We ran r²SCAN on Y2MnGe3 (space group Pmm2) and found that its magnetization is 0.33 T and its spin polarization of the density of states at the Fermi level is -7 %.
When K6ZnF12 (space group R-3) is calculated with r²SCAN, the magnetization is 0.13 T and the spin polarization of the density of states at the Fermi level is -100 %.